DFT results

According to DFT (r2SCAN), Fe substituting for Co (next to 6 Co, 2 Pd and 4 Pt) in Co5Pt2Pd (I4/mmm) (1 in 20) has a density of states within about 0.4 eV of the Fermi level of 0.810 states/eV per atom, a spin polarisation near the Fermi level of -67.95 % and a largest spin moment on one atom of 3.298 μB.
According to HISS, iridium substituting for platinum in PtZn₃ (I4/mmm) (1 out of 9) has a density of states within about 0.4 eV of the Fermi level of 0.180 states/eV per atom.
According to hybrid DFT (HSE06), tin substituting for aluminum in Co₃Al₃Si₄ (Im3̄m) (1 out of 12) has a density of states within about 0.4 eV of the Fermi level of 0.230 states/eV per atom.
According to optB86b-vdW, W₂Rh₉Zn (P4/mmm) has a density of states within about 0.4 eV of the Fermi level of 0.784 states/eV per atom.
According to OFR2, Hf₂Zr₃Sb₃ (P6₃/mcm) has a density of states within about 0.4 eV of the Fermi level of 0.834 states/eV per atom.
At the rVV10 level, a neutral native sulfur interstitial in Pt₃S₂Se₂Te₂ (Cm) (supercell size: 36 atoms) (remark: doubtful: it relaxed to a cell whose proportions differ from the given one's by over 8%) shows a density of states within about 0.4 eV of the Fermi level of 0.313 states/eV per atom.
At the HISS level, silver substituting for gold in Co₂AuSi₄ (R3̄m) (1 out of 4) shows a density of states within about 0.4 eV of the Fermi level of 0.279 states/eV per atom.
At the DFT-PBEsol level, molybdenum substituting for aluminum in V₃Al (Pm3̄n) (doped with 12.5% molybdenum) shows a density of states within about 0.4 eV of the Fermi level of 1.340 states/eV per atom, a net spin moment of the cell of 0.000 μB and a largest spin moment on one atom of 0.000 μB.
According to DFT-PBEsol, neutral hydrogen at an interstitial site in NbPt₆Sn (P4/mmm) (supercell size: 32 atoms) has a density of states within about 0.4 eV of the Fermi level of 0.604 states/eV per atom.
According to DFT (LDA), a neutral chromium antisite on the scandium site in Sc₂IrCrO₈ (Cmmm) (supercell size: 24 atoms) has a density of states within about 0.4 eV of the Fermi level of 0.577 states/eV per atom, a spin polarisation near the Fermi level of 27.60 %, a net spin moment of the cell of 3.925 μB and a largest spin moment on one atom of 1.681 μB.
According to hybrid DFT (HSE06), Au substituting for Pt in Ba2PtZn2 (C2/m) (1 in 6) has a density of states within about 0.4 eV of the Fermi level of 0.568 states/eV per atom.
According to DFT (LDA), copper substituting for nickel in ZrNi₂Si₂ (I4/mmm) (1 out of 10) has a density of states within about 0.4 eV of the Fermi level of 0.549 states/eV per atom.
According to DFT-PBEsol, titanium substituting for yttrium in YIrGa (Pnma) (1 out of 8) has a density of states within about 0.4 eV of the Fermi level of 0.561 states/eV per atom.
At the SOGGA level, a neutral cobalt antisite on the platinum site (5-fold site) in Ca₂CoPt₃Si₄ (P4̄m2) (supercell size: 30 atoms) shows a density of states within about 0.4 eV of the Fermi level of 0.528 states/eV per atom, a spin polarisation near the Fermi level of 3.16 % and a largest spin moment on one atom of 0.587 μB.
According to DFT (r2SCAN), a neutral phosphorus monovacancy (site 1 of 2) in TaNbAsP (P1) (supercell size: 24 atoms) has a density of states within about 0.4 eV of the Fermi level of 0.369 states/eV per atom.
At the PBEsol+SOC level, Co₂Ni (I4₁/amd) shows a density of states within about 0.4 eV of the Fermi level of 1.113 states/eV per atom, a largest spin moment on one atom of 1.662 μB and a largest orbital moment on one atom, in size of 0.072 μB.